Computed values

r2SCAN meta-GGA run on Ca2FePt3Si4 (P-4m2) finished: ρλ figure of merit along the worst transport axis = 70.4 ×10⁻¹⁶ Ω m²
r2SCAN meta-GGA run on Rb2K2ZnP2 (R-3m) finished: r2SCAN band gap without spin-orbit coupling = 1.20 eV
r2SCAN meta-GGA run on AgScSe2 (R3m) finished: formation energy = -1.27 eV atom⁻¹
r2SCAN+rVV10 run on Cl4LiNaTl2 (Imma) finished: ⟨q_Bader⟩(Na) = 0.88 e, ⟨q_Bader⟩(Li) = 0.93 e, ⟨q_Bader⟩(Tl) = 0.71 e, ⟨q_Bader⟩(Cl) = -0.81 e